DFT results

Compound; Space group; Method; Real permittivity ε′ at 633 nm; Imaginary part of the relative permittivity at 633 nm
monoclinic Ba2PtIn2; C2/m, #12; r²SCAN; -1.8; 13
La5RuIr2; Cm; r²SCAN; 1.4; 20
rhombohedral Sc4Ni2Cu; R-3m, #166; r²SCAN; -0.86; 11
tetragonal Ta4Rh5Ir4; I4/m, #87; r²SCAN; 7.4; 31
CaCrRuP2; I-4m2; r²SCAN; 4.3; 17
SrRhCuSi2; I-4m2; r²SCAN; -4.9; 6.1
Heusler LiNi2Ge; Fm-3m, #225; r²SCAN; -3.6; 12
cubic Na2HgPb; F-43m, #216; r²SCAN; 12; 33
tetragonal Nb2GeSiSb2; P-4m2, #115; r²SCAN; 21; 17
HfZr2Ge2; P4/mbm; r²SCAN; 7.1; 16
orthorhombic HfZr12Bi3; Pmmm, #47; r²SCAN; -3.2; 24
tetragonal Y2Au3Ga5; P-4m2, #115; r²SCAN; 0.53; 22
tetragonal Hf3Mn2Zn; P4/mmm, #123; r²SCAN; 0.43; 15
Ti2W; I4/mmm; r²SCAN; -1.8; 22
orthorhombic La6ScMg5; Cmmm, #65; r²SCAN; -7.1; 19
hexagonal Nb2V3Ga; P6_3/mmc, #194; r²SCAN; -2.2; 27
tetragonal Y3Rh5B2; P4/mbm, #127; r²SCAN; -2.5; 17
NbNi7As2; I4/mmm; r²SCAN; -6.0; 27
Y6Pd2Ag; Immm; r²SCAN; -3.8; 18
orthorhombic NbRuSi; Pnma, #62; r²SCAN; 4.9; 27
monoclinic Ba3In2Ga2; C2/m, #12; r²SCAN; 0.09; 14
trigonal Ta4Ga2CN; P-3m1, #164; r²SCAN; 6.8; 25
Y2PdAu3Ge4; P-4m2; r²SCAN; -2.8; 20
tetragonal Sc2MgIr4In; P4/mmm, #123; r²SCAN; -9.5; 20
Nb2CoPt; P4/mmm; r²SCAN; -4.1; 25
orthorhombic La3Au2Zn2Si4; Immm, #71; r²SCAN; 7.2; 21
tetragonal HfCoRu2B; P4/mmm, #123; r²SCAN; 15; 18
monoclinic Sc3Pd4Ga2; C2/m, #12; r²SCAN; -3.3; 11
YbMgCd2; Fm-3m; r²SCAN; -4.2; 16
orthorhombic Sc3RhInAl2Ge2; Amm2, #38; r²SCAN; 10; 19
Ca5PdAu2; Pbam; r²SCAN; -11; 10
tetragonal Y2AuAl2; P4/mbm, #127; r²SCAN; 0.23; 21